First-principles data

Calculations on AlGaPSb in Pmm2, no. 25 with DFT-LDA yield a V/N of 23.8 A^3/atom.

With HSE06 hybrid DFT, we obtain for YScTa in I4mm a calculated energy gap of 0.00 eV.

Calculations on Fe2MnS4 in C2/m, no. 12 with GGA-PBEsol (remark: doubtful) yield an average distance from the Fe site to its 6 nearest neighbors of 2.263 Å.

With HSE06 hybrid DFT, we obtain for D019 Ir3Mo ((0001) biaxial strain, ε∥ = +1.5%, ε⊥ = 0) a N(E) within ~0.2 eV of EF of 0.433 states/eV per atom, an E_strain of 17.64 meV per atom and an average in-plane normal stress (+ tensile, − compressive) of 12.68 GPa.

Calculations on SnPbK2Cl6 in R3, no. 146 with MACE-MPA-0 (machine-learned potential) yield a ΔEf of -1.57 eV atom⁻¹.

Calculations on GaAuTe2 in P1, no. 1 ((001)-plane biaxial strain: -0.5%) with r²SCAN+D3(BJ) yield a lowest zone-center optical phonon frequency (negative if imaginary) of 27.23 cm^-1.

Calculations on Pb5S4Te in C2/m, no. 12 with HSEsol (remark: doubtful) yield a harmonic average of the effective mass of holes over crystal directions of 0.130 m0.

With BEEF-vdW, we obtain for Zr2SSe2Te in Pm, no. 6 a V/N of 28.5 A^3/atom.

Calculations on 2H-WSe2 in P63/mmc, no. 194 (+3.6% [11-20]/[1-100] shear strain) with GFN1-xTB (tight binding) yield a lowest zone-center optical phonon frequency (negative if imaginary) of 21.88 cm^-1.

With MS2, we obtain for CuIr in R-3m, no. 166 a calculated energy gap of 0.00 eV.

With r2SCAN meta-GGA, we obtain for Ca2PF in Pmmn (+3% biaxial strain in the (001) plane) a V/N of 21.9 A^3/atom.

Calculations on Rb2Ca2SbBi in P4mm, no. 99 (+3% uniaxial deformation along [100], cell otherwise fixed) with HISS+SOC yield a calculated energy gap of 1.47 eV.

Calculations on CdBeGe2P4 in I-4, no. 82 with r2SCAN meta-GGA yield a harmonic average of the effective mass of holes over crystal directions of 0.247 m0, a polycrystalline shear modulus in the Voigt-Reuss-Hill approximation of 51.57 GPa, an aggregate Young's modulus Y (VRH) of 127.9 GPa, a maximum phonon frequency at Γ (simulation cell) of 518.0 cm^-1, an E_mix (ref. CdGeP2 and BeGeP2, both I-42d) of 43.79 meV per atom and a ν_VRH of 0.240.

Calculations on CdGePBi in I212121, no. 24 with MVS (remark: doubtful: the gap is so narrow that the bands may be inverted) yield a me* of 0.04 m0.

With WC, we obtain for Zn2BeMgO4 in I-42m, no. 121 (remark: doubtful: it includes the strain energy of another functional's geometry) a ΔEf of -2.06 eV atom⁻¹.

With HSE06 hybrid DFT, we obtain for AuCo3Ca2 in R-3m, no. 166 ((10-10)-plane biaxial strain: -2%) a N(E) within ~0.2 eV of EF of 0.194 states/eV per atom, a spin polarisation near the Fermi level of 16.79 %, a maximum spin magnetic moment on a single atom of 1.883 μB, an E_strain of 6.166 meV per atom and an average in-plane normal stress (+ tensile, − compressive) of -2.845 GPa.

With r²SCAN+rVV10, we obtain for LiPd2Cu9 in P-3m1 a N(E) within ~0.4 eV of EF of 0.300 states/eV per atom.

With HISS, we obtain for Sn3Se4 in Pbam, no. 55 (remark: doubtful: it relaxed to a cell whose proportions differ from the given one's by over 8%) a lowest zone-center optical phonon frequency (negative if imaginary) of 27.33 cm^-1.

Calculations on Ga6BAs7 in R3m, no. 160 with GGA-PBEsol yield a ΔEf of -0.18 eV atom⁻¹.

Calculations on SnBa3S4 in Pmm2, no. 25 (P = 4 GPa) with r²SCAN+SOC yield a V/N of 27.9 A^3/atom.

With HSE06 hybrid DFT, we obtain for Au2KRbSe2 in P-3m1, no. 164 (using the RbKAg2Se2 cell parameters) a calculated energy gap of 0.00 eV.

With GGA-PBEsol, we obtain for CsClF6 in R-3, no. 148 a lattice constant c of 7.875 Å, a density ρ of 3.309 g/cm³ and a mean nearest-neighbour (NN) spacing of 1.964 Å.

Calculations on ZnMgO2 in R3m, no. 160 with HSE06+BSE yield a n_BSE(589 nm) of 2.016.

With HSE06 hybrid DFT, we obtain for MoNbTi2N4 in P-6m2, no. 187 a N(E) within ~0.2 eV of EF of 0.402 states/eV per atom.